| Formula | Space group | System | Method | Remark | Result |
|---|---|---|---|---|---|
| AlZr2C | #63 | - | DFT-PBEsol | - | density of states N(E) averaged over approximately EF ± 0.4 eV 0.422 states/eV per atom |
| PdCeP(11-20) surface | #194 | 4.1 Å thick layer | DFT-r2SCAN | doubtful: it includes the strain energy of another functional's geometry | surface energy per unit area 1.2 J m⁻² |
| Zn2Sc(11-20) surface | #191 | 8.6 Å thick layer | DFT (LDA) | - | electron work function 4.4 eV |
| triclinic copper(II) tungstate | #2 | Sc substitutional on Cu, 1/4 substitution | DFT-r2SCAN | not the ground state | unit-cell parameter a 4.735 Å; b lattice parameter 4.920 Å; c lattice constant 5.782 Å; average of the 4 shortest interatomic distances from the doping site 2.058 Å; per-atom volume change ΔV/V0 0.602 % |